Computed values

DFT-HSE06 run on Zn₄HgSe₅ (P2₁, No. 4) finished: theoretical least direct gap = 1.87 eV
DFT-r2SCAN run on Y₂Ca₂O₅ (Pnma, No. 62) finished: theoretical least direct gap = 4.00 eV